DFT results

1. Co2FeSi (Fm-3m), +5.4% shear strain between [001] and [110]: optPBE-vdW net magnetic moment 1.32 μB per atom [expt.: unstrained Co2FeSi (L2_1, Fm-3m): saturation moment per atom = 1.477 μB (10.2 K)]
2. hexagonal AlNiPdZr (P-6m2, #187): PBEsol+DMFT largest lasting moment of a d shell in the paramagnet 0.055 μB, largest instantaneous moment of a d shell 1.017 μB, mass enhancement of the quasiparticles 1.070
3. C12H10Cl2CdN2O4 (P-1): rVV10 bulk modulus 20 GPa
4. monoclinic Mo₂SSe₃ (Pm, #6): r²SCAN+rVV10 volume 20.6 Å³ per atom
5. orthorhombic GeO₄Si (Fdd2, #43), uniaxial strain ε = -1.5% along [001]: rigid-ion Morse (force field) energy relative to the unstrained cell 0.776 meV/atom, uniaxial stress, positive in tension -1.051 GPa
6. orthorhombic silver dicyanamide (AgC₂N₃) (Cmcm, #63): HSE06 calculated band gap 4.14 eV
7. TaNbI6Br2 (C2), +0.75% uniaxial strain along [010]: r²SCAN+D3(BJ) volume 34.8 Å³ per atom
8. hexagonal LiNbS₂ (P-6m2, #187): r2SCAN hole mass (harmonic mean over directions) 0.651 m_e, elastic constant C11 195.2 GPa, elastic constant C12 49.26 GPa, elastic constant C13 29.90 GPa, elastic constant C33 172.7 GPa
9. rhombohedral C₅Hf₂Nb₂W (R3m, #160), under an applied pressure of 3 GPa: PBEsol volume 11.2 Å³ per atom
10. tetragonal Hf₃MnPd₁₂ (P4/mmm, #123), +1.5% [001]/[110] shear strain: r2SCAN net magnetic moment 0.28 μB per atom
11. monoclinic BaIn₂O₄ (P2₁/m, #11), +1.6% (100) biaxial strain: r2SCAN longest distance from In to its first shell of neighbours 2.272 Å, strain normal to the (100) plane -1.042 %
12. orthorhombic Ag₆Au₂P (Immm, #71): PET-OMAD-S (machine-learned potential) formation energy 0.05 eV per atom
13. BaSrHgSn (F-43m): BEEF-vdW formation energy -0.63 eV per atom
14. tetragonal Ir₂LaZn₂ (I4/mmm, #139): MACE-MPA-0 (machine-learned potential) (remark: without LO-TO splitting) highest zone-center phonon frequency 167 cm⁻¹
15. monoclinic GeSi₃Ti₃Zr (Pm, #6), +3.6% [100]/[010] shear strain: HSEsol density of states within about 0.2 eV of the Fermi level 0.254 states/eV per atom
16. MgSc2Co (P4/mmm): PET-OMat-S (machine-learned potential) formation energy -0.23 eV per atom
17. orthorhombic Hf₄N₆NbW (Amm2, #38): PET-OMat-S (machine-learned potential) volume 11.3 Å³ per atom
18. tetragonal MoNiRu₂ (P4/mmm, #123): r2SCAN volume 13.3 Å³ per atom
19. tetragonal Ge₂La₂N₂PdPt (P-4m2, #115): PBEsol calculated band gap 0.00 eV
20. monoclinic Ge₂NiPd (P2₁/m, #11), under uniaxial strain of -3.6% in the [001] direction, other dimensions fixed: rev-vdW-DF2 density of states within about 0.2 eV of the Fermi level 0.320 states/eV per atom, energy relative to the unstrained cell 10.99 meV/atom, uniaxial stress, positive in tension -6.409 GPa
21. Mo3IrPtAl3 (R3): r2SCAN volume 15.0 Å³ per atom
22. triclinic Ge₃La₄Se₃Y₂ (P-1, #2): PBEsol formation energy -1.43 eV per atom
23. tetragonal Co₆InSb (P4/mmm, #123): PBEsol lowest optical phonon at the zone centre (negative if imaginary) 95.78 cm⁻¹
24. LuPdAl (Pnma), +1.5% uniaxial strain along [001]: r2SCAN longest distance from Pd to its first shell of neighbours 2.987 Å, mean transverse strain -0.561 %